Computed values

At the HSE06+D3 level, monoclinic C₂N₄O₄S₃ in C2/c shows a smallest first-neighbour distance of nitrogen of 1.218 angstrom and a longest N–neighbour distance in the first coordination sphere of 1.564 angstrom.